First-principles data

Within hybrid DFT (HSE06), cubic Ca6MnO8 (calcium manganese oxide) (space group Fm-3m) is found to have a calculated Eg^dir of 3.87 eV.